First-principles data

HSE06 predicts that cubic Laves phase CaRh2 has a theoretical bandgap of 0.00 eV. In the lab, it shows a band gap of 0 eV (C15, a metal, no gap).
r²SCAN+D3(BJ) gives SrBiAsO6 (P312) a min. optical phonon freq. at Γ (imag. as negative) of 108.4 1/cm, a one-third of the trace of the high-frequency dielectric tensor of 3.820, a long-wavelength refractive index n∞ averaged over polarisation directions of 1.954 and an optical anisotropy Δn (ne − no) of -0.315.